Computed values

Task: estimate the HISS result for the Y_Al–V_O complex in α-aluminum(III) oxide (total spin moment of 1 μB in the -1 charge state and 0 μB in the -2 charge state) (remark: the spin is unsure; this method missed its lab check).
Answer: ε(-1/-2) − Ev 8.61 eV and Ec − ε(-1/-2) 0.83 eV

Q: What does r²SCAN give for In on Hf's site next to Mg on Hf's site in monoclinic HfO2 (space group P21/c) (in its lowest form at each charge) (remark: the pair may not be bound; its two charges lie on unlike sites or axes; not checked against measurements)?
A: The ε(-1/-3) − Ev is 0.88 eV, the pressure coefficient of the energy separation from the VBM up to the (-1/-3) level is 13 meV/GPa and the linear pressure coefficient of E_CBM − ε(-1/-3) is -7 meV/GPa.

Task: estimate the HSE06 result for Be on Si's site next to F on C's site in 4H-SiC (space group P63mc) (in its lowest form at each charge) (remark: not checked against measurements).
Answer: ε(+1/-1) − Ev 1.98 eV, pressure coefficient of the energy separation from the VBM up to the (+1/-1) level 2 meV/GPa and linear pressure coefficient of E_CBM − ε(+1/-1) 0 meV/GPa